DFT results

GaZr2AsS2 (P-4m2) was studied in DFT (r2SCAN), where its computed band gap equals 0.0 eV.